Calculated properties

the gas-phase reaction Ti(NMe2)4(NMe3) → Ti(NMe2)4 + NMe3 was studied in PBE0-D3(BJ) (remark: a ligand is only loosely held), where its initial-state Ti-N bond length for the ligand that is lost equals 4.472 Å, its cumulative Wiberg-Mayer bond order of the leaving ligand to the remaining fragment equals 0.00, its Σq_Bader over the atoms of the leaving ligand, reactant state equals 0.00 e and its D$_e$ (frozen fragment geometries) equals 26 kJ/mol.

The reaction O-H* + HfCp2Me2 → O-Hf(C5H5)2Me* + CH4 (HfCp2Me2 = bis(cyclopentadienyl)dimethylhafnium) at a full inhibitor layer of butylphosphonic acid (bound by BuPO3H2 + OH* → PC4H10O3* + H2O; 3.4 per nm²) on amorphous SiO$_2$ with 4.1×10¹⁴ OH/cm² (1.45 nm² surface unit cell, gas-phase pressure of 10 Pa) was studied in transition-state theory on r2SCAN+rVV10 (remark: not checked against measurements; from a constrained structure, not a true saddle; one patch of a glass that a learned potential made; the final products' energy is unknown; the slab has a lower form; with estimated vibrations), where its log10(r$_{net}$ / s⁻¹) per site at 150 °C, competing reactions neglected equals -34.6, its log10(r$_{net}$ / s⁻¹) per site at 250 °C, competing reactions neglected equals -28.3 and its log10(r$_{net}$ / s⁻¹) per site at 350 °C, competing reactions neglected equals -24.1.

Within scalar-relativistic MP2, an isolated neutral Ar–Xe atom pair (lowest-energy state found, with respect to the isolated atoms) (remark: the same calculation in r2SCAN missed its lab check on noble gases' repulsion below 80 eV) is found to have an E$_{int}$ at R = 2.6 Å of 1.376 eV, an E$_{int}$ at R = 2.8 Å of 0.685 eV, an E$_{int}$ at R = 3 Å of 0.321 eV, an E$_{int}$ at R = 3.25 Å of 0.106 eV, an E$_{int}$ at R = 3.5 Å of 0.020 eV and an E$_{int}$ at R = 3.75 Å of -0.010 eV.

Within DLPNO-CCSD(T)/CBS//B3LYP-D4 plus ωB97M-V/SMD solvation, aq. HO$_2$⁻ oxidation of Si(OH)F$_2$-SiH$_3$ (Si-Si bond, Si cluster model) (multistep oxidation in 1 M etchant with 3 extra explicit solvent waters) (remark: this method missed its lab check; the change with temperature is unreliable) is found to have a log10 of the Eyring rate constant per bond (s⁻¹) at 80 °C and 1 M etchant of 6.5.

the reaction Al(CH3CH(CH2)CH3)(iPr-amd)* → Al(CH3CH(CH2)CH3)* + iPr-amd* on Al-terminated θ-CuAl2(001) (iPr-amd: N,N'-diisopropylacetamidinate) was studied in harmonic transition-state theory on optB88-vdW//rev-vdW-DF2 (remark: the same calculation in rev-vdW-DF2 missed its lab check on barriers; the saddle has no imaginary mode on a rigid slab; DFT didn't follow the whole path), where its log10(k$_1$/s⁻¹), forward step, T = 200 °C equals 1.3, its log10(k$_1$/s⁻¹), forward step, T = 300 °C equals 3.4, its log10(k$_1$/s⁻¹), forward step, T = 400 °C equals 4.9 and its log10 of the site-normalized backward rate constant in s⁻¹ at unit coverages, 300 °C equals 4.2.

CH$_3$I_ad → CH$_3$_ad + I_ad on PtSi (011) (Si-terminated, axes b < a < c) was studied in optB88-vdW//rev-vdW-DF2 (remark: the same calculation in rev-vdW-DF2 missed its lab check), where its E$_{TS}$ − E$_{IS}$, with the adsorbed reactant as initial state equals 0.40 eV and its transition-state energy referenced to the vapor-phase reactant equals -0.17 eV.

Within LAK on r2SCAN geometries, a Ga atom (bonded to 4 O; 2.41 Å from the defect) at interstitial H (charge -1; as H on metal; nearest metals Ga at 1.6 Å, Ga at 2.4 Å, Zn at 2.4 Å, Zn at 2.9 Å and In at 3.2 Å) in amorphous 5:1:6 indium-gallium-zinc oxide (remark: such values missed their lab check; a learned potential made the glass; usually not the lowest form at this charge) is found to have a ⁷¹Ga NMR quadrupolar coupling parameter C_Q of -18.0 MHz.

Within r2SCAN meta-GGA, an O atom (of a hydroxyl; neighbours Ga at 1.88 Å (which has 4 O), Zn at 2.09 Å (4 O), Zn at 2.39 Å (4 O); H at 0.974 Å; 0.97 Å from the defect) at interstitial H (charge +1; as a hydroxyl; nearest metals Zn at 2.6 Å, Ga at 2.6 Å, Zn at 2.7 Å, In at 2.8 Å and In at 3.2 Å) in amorphous InGaZnO4 (cooled at 3 K/ps) (remark: not checked against measurements; a learned potential made the glass; includes a lasting rearrangement of the glass; without the cell's charged background, about 0.2 eV higher per unit of positive charge; with the core hole its sign may differ) is found to have an O 1s binding energy shift without final-state effects, relative to the O average in the defect-free film of 0.93 eV and a ΔE$_B$(O 1s, initial state) with respect to the same site in the defect-free cell of 1.41 eV.

Within PBE0-D3(BJ)//ωB97X-D3(BJ), the product complex of the gas-phase reaction Si(OCH3)3(CH2CH2CH3) + Si(OH)3(Si(OH)3) → Si(OCH3)2(Si(OH)3)(CH2CH2CH3) + Si(OH)3(OCH3) (singlet; second reactant: a molecular model of an oxygen vacancy, which is an Si-Si bond; surface modeled: silica) (remark: not checked against measurements) is found to have a ΔH(298 K) relative to separated reactants of -74.5 kJ/mol.

a Si dangling bond (backed by three Si) near the interface of SiO2 on Si(001) under 1.5% biaxial compression (0.9 Å from interface 2 on the Si side) was studied in TASK (remark: one site in one model; one charge is only metastable; the same calculation in HSE06 failed its lab check), where its +1/0 CTL with respect to the VBM of Si equals -0.54 eV.

A Zn atom (bonded to 4 O at 1.91 to 2.06 Å) in amorphous 1:1:2 indium-gallium-zinc oxide (quenched, defect-free, sample ID 1) was studied in LAK on r2SCAN geometries (remark: such values missed their lab check; a learned potential made the glass), where its electric quadrupole interaction constant C_Q(⁶⁷Zn) equals 22.0 MHz.

An O atom (neighbours Ga at 1.84 Å (which has 4 O), Zn at 1.96 Å (4 O), In at 2.16 Å (6 O)) in amorphous In-Ga-Zn oxide (In:Ga:Zn = 3:1:2) (defect-free, quenched sample 1, rearranged to a lower form, 1 eV broadening, energy scale calibrated to ZnO's measured peak) was studied in LAK with a full core hole on r2SCAN geometries (remark: such values missed their lab check; a learned potential made the glass), where its X-ray absorption onset E$_{onset}$ at the O K edge (0.25 Mb criterion) equals 531.74 eV, its center of gravity of the O K-edge absorption from 528 to 548 eV equals 538.51 eV, its O K-edge XANES peak energy (peak 1 of 3) equals 533.1 eV, its E$_{peak}$ (O K-edge XAS, 2nd of 3 peaks) equals 537.4 eV and its energy position of peak 3 of 3 in the O K-edge absorption spectrum equals 546.3 eV.